First-principles data

We ran r²SCAN with HSE06 band edges on crystalline MoAlN2 on amorphous HfO2 with 2 O/nm² between them (remark: a learned potential made the glass; doubtful) and found that its Φ_Bp is 3.845 eV.
When Al3Be on amorphous SiO2 is calculated with r²SCAN with HSE06 band edges (remark: a learned potential made the glass; doubtful), the Φ_Bp is 5.386 eV.